Computed values

Formula; Symmetry; Case; Functional; Height relative to the unrelaxed terrace [Å]; d_min(S-Mo) [Å]
cubic Mo; Im-3m; adsorbed atomic S on the (110) surface, surface: vicinal (5 4 -1), unreconstructed, step direction: [1-11], terrace width: 11.5 Å, coverage: 1 S per 8.1 Å of step, site: terrace center, Mo neighbors: 3 (terrace); DFT (PBEsol); 1.62; 2.36